Simulation summary

r²SCAN gives an In atom (with a share of the trapped electrons; neighbours O at 2.18, 2.25, 2.26, 2.36 and 2.43 Å; nearest metal Zn at 2.84 Å; 1.83 Å from the defect) at an O vacancy (charge 0; the missing O was bonded to 1 In and 2 Zn; nearest metals Zn at 1.7 Å, Zn at 1.8 Å, In at 1.8 Å, In at 3.2 Å and Ga at 3.5 Å) in a-InGaZnO (In:Ga:Zn = 3:1:2) (remark: such values missed their lab check, which had only other elements; a learned potential made the glass) a quadrupole coupling constant C_Q of ¹¹⁵In of -277 MHz and an electric field gradient asymmetry parameter of 0.07.